Computed values

Crystal & System & Theory & Remark & Enthalpy at 298 K relative to the separated reactants [kJ/mol] \\
\hline
prereaction complex for gas-phase formation of Al(NH$_2$NH)(CH$_3$)$_2$ and CH$_4$ from Al(CH$_3$)$_3$ and N$_2$H$_4$ by protonolysis & S = 0 & r2SCAN-D4//ωB97X-D3(BJ) & not checked against measurements & -107.0 \\
the reactant complex of the gas-phase addition MoO2Br2 + N2H4 → MoO(NH2NH)(OH)Br2 & singlet & ωB97M-V//ωB97X-D3(BJ) & not checked against measurements & -80.6 \\
product adduct in the gas-phase ligand-exchange reaction of MoO$_2$Cl$_2$ with Al(CH$_3$)$_3$ to give MoO$_2$(CH$_3$)Cl and Al(CH$_3$)$_2$Cl & S = 0 & PBE0-D3(BJ)//ωB97X-D3(BJ) & not checked against measurements & -146.7 \\
product adduct in the gas-phase ligand-exchange reaction of Co(CH$_2$CHCH$_2$)(CO)$_3$ with AlH$_3$ to give CoH(CO)$_3$ and AlH$_2$(CH$_2$CHCH$_2$) & S = 0 & r2SCAN-D4//ωB97X-D3(BJ) & not checked against measurements & -86.2 \\
the product complex of the gas-phase abstraction MoOF4 + SiCl3 → MoOF3 + SiCl3F & doublet & r2SCAN-D4//ωB97X-D3(BJ) & not checked against measurements & -199.0 \\
intermediate of the gas-phase ligand exchange Rh(CH2CHCHCH2)Cp + AlCl3 → Rh(CH2CHCHCH2)Cl + AlCpCl2 & 2S+1 = 1, both reactant-side and product-side bonds present & PBE0-D3(BJ)//ωB97X-D3(BJ) & not checked against measurements & -34.6 \\
the reactant complex of the gas-phase protolysis PtCl2(CO)2 + HN(CH3)2 → Pt(N(CH3)2)Cl(CO)2 + HCl & singlet & r2SCAN-D4//ωB97X-D3(BJ) & not checked against measurements & -31.9 \\
product complex of the gas-phase protolysis Rh(C2H4)2(acac) + CH3OH → Rh(C2H4)2(CH3O) + Hacac & singlet; Hacac: acetylacetone (enol), acac: acetylacetonate & PW6B95-D3(BJ)//ωB97X-D3(BJ) & not checked against measurements & 59.8 \\
the reactant complex of the gas-phase protolysis IrF6 + HI → IrF5I + HF & quartet & ωB97M-V//ωB97X-D3(BJ) & not checked against measurements; strong spin-orbit coupling is left out & -14.8 \\
reactant complex of the gas-phase oxidative addition RhCp(CO) + SiH2Cl2 → RhH(SiHCl2)Cp(CO) & S = 0 & ωB97M-V//ωB97X-D3(BJ) & not checked against measurements & -83.7 \\
the reactant complex of the gas-phase abstraction Mo(PhEt)2 + H → Mo(cyclo[C(CH2CH2)CHCHCHCHCH])(PhEt) + H2 & doublet; PhEt: ethylbenzene & PW6B95-D3(BJ)//ωB97X-D3(BJ) & not checked against measurements & -1.9 \\
reactant complex of the gas-phase reaction HfCp2Cl2 + Si(NH2)4 → Hf(NHSi(NH2)3)CpCl2 + CpH & singlet; second reactant: a molecular model of an amino group; surface modeled: silicon nitride & r2SCAN-D4//ωB97X-D3(BJ) & not checked against measurements & -21.3 \\
reactant adduct in the vapor-phase ligand-exchange step CuCl + BH$_3$ → CuH + BH$_2$Cl & S = 0 & ωB97M-V//ωB97X-D3(BJ) & not checked against measurements & -99.1 \\
reactant complex of the gas-phase reaction Al(CH3CH(CH3)O)(CH3)2 + B(OH)(OSiH3)2 → Al(OB(OSiH3)2)(CH3CH(CH3)O)(CH3) + CH4 & singlet; second reactant: a molecular model of boron's hydroxyl; surface modeled: silica & PW6B95-D3(BJ)//ωB97X-D3(BJ) & not checked against measurements & -121.3 \\
reactant complex (RC) of the oxidative addition RhCl(CO)$_2$(g) + N$_2$H$_4$(g) → Rh(NH$_2$)$_2$Cl(CO)$_2$(g) & S = 0 & ωB97M-V//ωB97X-D3(BJ) & not checked against measurements & -159.7 \\
reactant complex of the gas-phase protolysis Pt(acac)2 + HCOOH → Pt(HCOO)(acac) + Hacac & singlet; Hacac: acetylacetone (enol), acac: acetylacetonate & r2SCAN-D4//ωB97X-D3(BJ) & not checked against measurements & -37.9 \\
reactant adduct in the vapor-phase ligand-exchange step MoO$_2$F$_2$ + Al(C$_2$H$_5$)$_3$ → MoO$_2$(C$_2$H$_5$)F + Al(C$_2$H$_5$)$_2$F & S = 0 & PW6B95-D3(BJ)//ωB97X-D3(BJ) & not checked against measurements & -63.4 \\
intermediate formed when HfCl$_4$ undergoes gas-phase ligand exchange with AlH(CH$_3$)$_2$ to yield HfHCl$_3$ and Al(CH$_3$)$_2$Cl & 2S+1 = 1, both reactant-side and product-side bonds present & ωB97M-V//ωB97X-D3(BJ) & not checked against measurements & -94.3 \\
precursor complex for gas-phase conversion of Si(CH$_3$)$_3$(OCH$_3$) and C$_6$H$_5$OH into Si(CH$_3$)$_3$(OC$_6$H$_5$) and CH$_3$OH & singlet; second reactant: a molecular model of a phenolic hydroxyl; surface modeled: an oxidised carbon mask, or a resist & ωB97M-V//ωB97X-D3(BJ) & not checked against measurements & -33.8 \\
reactant complex of the gas-phase oxidative addition Ru(cymene) + HI → RuH(cymene)I & triplet; cymene: p-cymene & PW6B95-D3(BJ)//ωB97X-D3(BJ) (ωB97X-V for some structures) & not checked against measurements & -77.2 \\
reactant complex of the gas-phase oxidative addition MoCp(CO)(NO) + Si2H6 → Mo(SiH3)2Cp(CO)(NO) & S = 0 & ωB97M-V//ωB97X-D3(BJ) (ωB97X-V for some structures) & not checked against measurements & -156.9 \\
reactant complex of the gas-phase reaction Hf(CH3O)3Cp + SiH3NHSiH3 → Hf(N(SiH3)2)(CH3O)2Cp + CH3OH & singlet; second reactant: a molecular model of an imide bridge; surface modeled: silicon nitride & r2SCAN-D4//ωB97X-D3(BJ) & not checked against measurements & -32.1 \\
reactant complex of the gas-phase abstraction Ni(acac)2 + Cl → Ni(CH3C(O)CHC(CH2)O)(acac) + HCl & quartet; acac: acetylacetonate & PW6B95-D3(BJ)//ωB97X-D3(BJ) (ωB97X-V for some structures) & not checked against measurements; a ground state's spin is unsure & -117.8 \\
the product complex of the gas-phase protolysis Ir(CH2CHCH2)(CO)3 + CH3OH → Ir(CH3O)(CO)3 + CH3CHCH2 & singlet & PBE0-D3(BJ)//ωB97X-D3(BJ) & not checked against measurements & -8.7 \\